Simulation summary

Task: estimate the GGA-PBE result for In₂GaAlO₆ (indium gallium aluminum oxide) (No. 187) (+0.5% biaxial strain in the (0001) plane).
Answer: energy relative to the unstrained cell 0.442 meV/atom and mean in-plane stress, positive in tension 1.427 GPa

Task: estimate the GGA-PBE result for a two-dimensional structure of MoWTe$_4$ (uniaxial ε = +6% along the shortest lattice translation) (remark: doubtful).
Answer: energy relative to the unstrained cell 27.01 meV/atom

Task: estimate the r²SCAN result for SnSi7 (Cm) (+1.5% uniaxial strain along [100]).
Answer: energy relative to the unstrained cell 2.220 meV/atom and uniaxial stress, positive in tension 2.191 GPa

Task: estimate the rigid-ion Morse (force field) result for Ba2ZrTiO6 (Fm-3m) (-0.5% uniaxial strain along [001]).
Answer: energy relative to the unstrained cell 0.202 meV/atom and uniaxial stress, positive in tension -0.954 GPa

Q: What does MACE-MPA-0 (machine-learned potential) give for Ni$_2$CoMg$_6$ (P2) (+2% biaxial strain parallel to (001))?
A: The energy relative to the unstrained cell is 4.714 meV/atom and the mean in-plane stress, positive in tension is 2.131 GPa.

Q: What does PET-OMat-S (machine-learned potential) give for rock-salt scandium nitride (Fm-3m) (+1.5% biaxial strain parallel to (001))?
A: The energy relative to the unstrained cell is 6.418 meV/atom and the mean in-plane stress, positive in tension is 5.738 GPa.

Task: estimate the GGA-PBE result for CsPbBr2Cl (P4/mmm) (-2% biaxial strain in the (110) plane).
Answer: energy relative to the unstrained cell 3.706 meV/atom and mean in-plane stress, positive in tension -0.710 GPa

Task: estimate the r²SCAN result for GeSi$_5$ (I-4m2) (-2.25% biaxial strain parallel to (001)).
Answer: energy relative to the unstrained cell 12.18 meV/atom and mean in-plane stress, positive in tension -4.338 GPa

Q: What does PET-OMat-S (machine-learned potential) give for Pt$_2$S$_2$SeTe (Cm) (-1% strain applied along the [100] axis) (remark: doubtful: it relaxed to a cell whose proportions differ from the given one's by over 8%)?
A: The energy relative to the unstrained cell is 0.113 meV/atom and the uniaxial stress, positive in tension is -0.191 GPa.

Q: What does WC give for ZnCdMg$_2$O$_4$ (P3m1) (+1% biaxial strain parallel to (11-20))?
A: The energy relative to the unstrained cell is 1.138 meV/atom and the mean in-plane stress, positive in tension is 1.487 GPa.

Task: estimate the GGA-PBEsol result for AlInO$_3$ (R3m) (-0.75% biaxial strain parallel to (10-10)).
Answer: energy relative to the unstrained cell 1.190 meV/atom and mean in-plane stress, positive in tension -2.295 GPa

Task: estimate the GFN1-xTB (tight binding) result for h-boron nitride (+3% strain applied along the [1-100] axis).
Answer: energy relative to the unstrained cell 19.19 meV/atom and uniaxial stress, positive in tension 22.09 GPa

Q: What does GGA-PBE give for BaSrTi2O6 (Fm-3m) (-3% uniaxial strain along [001], other dimensions held)?
A: The energy relative to the unstrained cell is 12.13 meV/atom and the uniaxial stress, positive in tension is -10.37 GPa.

Task: estimate the rigid-ion Morse (force field) result for rutile SnO2 (P42/mnm) (-2% uniaxial strain along [001]).
Answer: energy relative to the unstrained cell 5.443 meV/atom and uniaxial stress, positive in tension -7.322 GPa

Q: What does GGA-PBEsol give for In$_2$SiGeO$_7$ (Cm) (+1.6% strain applied along the [001] axis)?
A: The energy relative to the unstrained cell is 1.170 meV/atom and the uniaxial stress, positive in tension is 2.150 GPa.

Q: What does r²SCAN give for PdPtTi$_2$Si$_2$ (Pmn2$_1$) (+2% biaxial strain parallel to (100))?
A: The energy relative to the unstrained cell is 10.15 meV/atom and the mean in-plane stress, positive in tension is 5.519 GPa.

Q: What does MACE-MPA-0 (machine-learned potential) give for CoNiSi4 (P4/mmm) (+1% biaxial strain in the (001) plane)?
A: The energy relative to the unstrained cell is 1.541 meV/atom and the mean in-plane stress, positive in tension is 1.874 GPa.

Task: estimate the PET-OMat-S (machine-learned potential) result for Zn2SSe (P3m1) (+0.8% biaxial strain in the (0001) plane).
Answer: energy relative to the unstrained cell 1.157 meV/atom and mean in-plane stress, positive in tension 1.028 GPa

Task: estimate the GGA-PBEsol result for SnPdNiAu (P3m1) (-1% biaxial strain parallel to (11-20)).
Answer: energy relative to the unstrained cell 0.956 meV/atom and mean in-plane stress, positive in tension -0.951 GPa

Task: estimate the MACE-MPA-0 (machine-learned potential) result for Al$_2$Ga (P-3m1) (under +4.5% shear between [1-100] and [0001]).
Answer: energy relative to the unstrained cell -0.918 meV/atom and shear stress 0.064 GPa

Task: estimate the PET-OMat-S (machine-learned potential) result for NiFeMn (I4mm) (uniaxial ε_[001] = +2.25%, ε$_⊥$ = 0) (remark: not the ground state).
Answer: energy relative to the unstrained cell 3.258 meV/atom and uniaxial stress, positive in tension 4.515 GPa

Task: estimate the PET-MAD-S 1.6 (machine-learned potential) result for ZrHfGe$_2$O$_8$ (P2) ((100) plane strained biaxially by +1%, remaining dimensions unchanged).
Answer: energy relative to the unstrained cell 3.071 meV/atom and mean in-plane stress, positive in tension 3.960 GPa

Task: estimate the PBE+D3(BJ) result for SnSSe (C2/m) (uniaxial ε_[010] = +2%, ε$_⊥$ = 0).
Answer: energy relative to the unstrained cell 2.949 meV/atom and uniaxial stress, positive in tension 2.100 GPa

Task: estimate the PET-OMAD-S (machine-learned potential) result for Na₂CaSnO₄ (C2/m, #12) (-0.8% biaxial strain in the (010) plane).
Answer: energy relative to the unstrained cell 0.863 meV/atom and mean in-plane stress, positive in tension -1.372 GPa

Q: What does SevenNet-l3i5 (machine-learned potential) give for zinc-blende ZnS (F-43m) (-0.8% uniaxial strain along [110])?
A: The energy relative to the unstrained cell is 0.335 meV/atom and the uniaxial stress, positive in tension is -0.662 GPa.

Q: What does GGA-PBEsol give for TiPtMgO$_4$ (Imma) (-2% strain applied along the [001] axis)?
A: The energy relative to the unstrained cell is 1.499 meV/atom and the uniaxial stress, positive in tension is -1.843 GPa.

Q: What does GGA-PBE give for rock-salt sodium fluoride (-1% biaxial strain parallel to (001))?
A: The energy relative to the unstrained cell is 0.919 meV/atom and the mean in-plane stress, positive in tension is -1.097 GPa.

Task: estimate the GGA-PBE result for a two-dimensional structure of indium monosulfide (uniaxial strain of +1.5% in the sheet plane, transverse to the shortest primitive vector).
Answer: energy relative to the unstrained cell 1.190 meV/atom and uniaxial stress, positive in tension 0.781 N/m

Q: What does rev-vdW-DF2 give for MoWSe$_4$ (P-6m2) (+0.8% biaxial strain parallel to (0001))?
A: The energy relative to the unstrained cell is 1.664 meV/atom and the mean in-plane stress, positive in tension is 1.696 GPa.

Q: What does PBE+D3 give for β-InSe (P63/mmc) (-0.8% biaxial strain in the (0001) plane)?
A: The energy relative to the unstrained cell is 0.891 meV/atom and the mean in-plane stress, positive in tension is -0.609 GPa.

Task: estimate the PET-OMAD-S (machine-learned potential) result for a two-dimensional structure of ReMoS$_4$ (biaxial in-plane strain ε = +4%).
Answer: energy relative to the unstrained cell 33.12 meV/atom and mean in-plane stress, positive in tension 4.500 N/m

Task: estimate the GGA-PBE result for wolframite-type scandium tantalate (uniaxial ε_[100] = -1.5%, ε$_⊥$ = 0).
Answer: energy relative to the unstrained cell 2.633 meV/atom and uniaxial stress, positive in tension -4.078 GPa